Calculated properties

- amorphous Nb₀.₉Si₀.₁O₂.₄₅ deposited on 4H-SiC: r²SCAN with hybrid band edges (remark: a learned potential made the glass; this method failed a lab check: barrier for electrons) CBM of Nb₀.₉Si₀.₁O₂.₄₅ relative to 4H-SiC -0.428 eV
- NdZn (110) [Pm3̄m] on an InAs (110) [F4̄3m] substrate: r²SCAN+rVV10 with HSE06 band edges (remark: this method failed a lab check: a barrier's change between two metals on one substrate; 4f levels left out) electron Schottky barrier -0.58 eV, hole Schottky barrier 0.87 eV